Calculated properties

crystal; symmetry; system; method; remark; enthalpy of formation [eV atom⁻¹]
ZnIn2GeO6; P-6m2; -; DFT (PBEsol); -; -1.52
BiNbO4; Cmmm; -; WC; doubtful: it includes the strain energy of another functional's geometry; -2.02
MgSe2Zn; No. 8; -; MACE-MPA-0 (machine-learned potential); -; -0.98
CdCl4Mg; -; ultrathin sheet; PW91; doubtful: it includes the strain energy of another functional's geometry; -1.55
AuCuSn2; No. 58; -; SevenNet-0 (machine-learned potential); -; -0.11
MgZnSn4O10; Amm2; -; revTPSS; doubtful: it includes the strain energy of another functional's geometry; -1.74
Cd2CrFePt2; No. 160; -; DFT (PBE); not the ground state; 0.20
I2Mn; -; ultrathin sheet; DFT (PBE); not the ground state; -0.74